Q: What does r2SCAN+rVV10 give for Zn4Re2Te5O26 in P-3?
A: The crystal density is 6.19 g/cm3, the energy relative to competing phases is 56 meV per atom and the cohesion energy is 4.28 eV per atom.

Q: What does DFT (r2SCAN) give for Ta7Nb2Te in P2_1/c?
A: The crystal density is 12.88 g/cm3, the energy relative to competing phases is 56 meV per atom, the cohesion energy is 7.14 eV per atom and the electronic DOS g(E_F) is 1.05 per eV per atom.

Task: estimate the DFT (r2SCAN) result for CaAl2C2 in P-3m1.
Answer: crystal density 3.02 g/cm3 and cohesion energy 5.25 eV per atom

Q: What does DFT (r2SCAN) give for Li2SrGe in Pmmn?
A: The crystal density is 3.14 g/cm3, the energy relative to competing phases is -34 meV per atom, the cohesion energy is 2.70 eV per atom and the electronic DOS g(E_F) is 0.09 per eV per atom.

Task: estimate the DFT (r2SCAN) result for Hg3Ga2S6 in P21.
Answer: crystal density 5.92 g/cm3, energy relative to competing phases 25 meV per atom and cohesion energy 2.73 eV per atom

Q: What does DFT (r2SCAN) give for PtIn3 in Cmcm?
A: The crystal density is 10.39 g/cm3, the energy relative to competing phases is 51 meV per atom, the cohesion energy is 3.63 eV per atom and the electronic DOS g(E_F) is 0.24 per eV per atom.

Q: What does DFT (r2SCAN) give for Al4SnO8 in P-1?
A: The crystal density is 4.35 g/cm3, the energy relative to competing phases is 113 meV per atom and the cohesion energy is 5.97 eV per atom.

Q: What does hybrid DFT (HSE06) give for InI in Fm-3m?
A: The crystal density is 4.60 g/cm3.
In experiments on InI (Cmcm), the density is 5310 kg/m³.

Task: estimate the DFT (r2SCAN) result for Li8Th3ZrTe12 in P2.
Answer: crystal density 5.65 g/cm3, energy relative to competing phases 9 meV per atom and cohesion energy 3.90 eV per atom

Q: What does DFT (r2SCAN) give for Pt4Cu4Be8H in P4/mmm (no spin)?
A: The crystal density is 10.70 g/cm3, the cohesion energy is 4.55 eV per atom and the electronic DOS g(E_F) is 0.285 per eV per atom.

Task: estimate the DFT (r2SCAN) result for FeRh in P4/nmm.
Answer: crystal density 9.93 g/cm3, energy relative to competing phases 130 meV per atom, cohesion energy 5.16 eV per atom and electronic DOS g(E_F) 0.55 per eV per atom

Task: estimate the DFT (r2SCAN) result for Cs3Ti8O16 in C2/m.
Answer: crystal density 4.27 g/cm3, energy relative to competing phases 28 meV per atom, cohesion energy 6.21 eV per atom and electronic DOS g(E_F) 0.30 per eV per atom

Task: estimate the DFT (r2SCAN) result for Hg2InNbO6 in R-3.
Answer: crystal density 9.13 g/cm3, energy relative to competing phases 72 meV per atom and cohesion energy 4.28 eV per atom

Q: What does DFT (r2SCAN) give for CaSc2S4 in Pnma?
A: The crystal density is 2.95 g/cm3, the energy relative to competing phases is -4 meV per atom and the cohesion energy is 5.41 eV per atom.

Task: estimate the DFT (r2SCAN) result for Na2PdSnSe4 in I4/mcm.
Answer: crystal density 4.97 g/cm3, energy relative to competing phases 33 meV per atom and cohesion energy 3.22 eV per atom

Task: estimate the DFT (r2SCAN) result for Sr2ScAsO6 in Fm-3m.
Answer: crystal density 5.45 g/cm3, energy relative to competing phases 28 meV per atom and cohesion energy 5.64 eV per atom

Q: What does DFT (r2SCAN) give for Cs3SbO3(O2) in P212121 (no spin)?
A: The crystal density is 4.80 g/cm3 and the cohesion energy is 3.52 eV per atom.

Task: estimate the DFT (r2SCAN) result for Na6CrO4(O2)2 in P2_1/c.
Answer: crystal density 2.64 g/cm3, energy relative to competing phases 55 meV per atom and cohesion energy 3.72 eV per atom

Task: estimate the DFT (r2SCAN) result for NiPdAu5CdIn in P1.
Answer: crystal density 14.95 g/cm3, energy relative to competing phases 82 meV per atom, cohesion energy 3.38 eV per atom and electronic DOS g(E_F) 0.34 per eV per atom

Q: What does DFT (r2SCAN) give for V2CN in P6_3/mmc?
A: The crystal density is 6.02 g/cm3, the energy relative to competing phases is 67 meV per atom, the cohesion energy is 6.35 eV per atom and the electronic DOS g(E_F) is 0.46 per eV per atom.

Task: estimate the DFT (r2SCAN) result for PrGa2Al2 in I4/mmm.
Answer: crystal density 5.60 g/cm3, energy relative to competing phases 1 meV per atom and electronic DOS g(E_F) 0.41 per eV per atom

Task: estimate the DFT (r2SCAN) result for NbBBi in Cmcm.
Answer: crystal density 9.40 g/cm3, energy relative to competing phases 251 meV per atom, cohesion energy 5.28 eV per atom and electronic DOS g(E_F) 0.54 per eV per atom

Task: estimate the DFT (r2SCAN) result for Ni4ZnAl2Ge in I4/mmm.
Answer: crystal density 7.53 g/cm3, energy relative to competing phases 38 meV per atom, cohesion energy 4.32 eV per atom and electronic DOS g(E_F) 0.42 per eV per atom

Task: estimate the r2SCAN+rVV10 result for Ga3SbS6 in R3.
Answer: crystal density 3.56 g/cm3, energy relative to competing phases 88 meV per atom and cohesion energy 3.62 eV per atom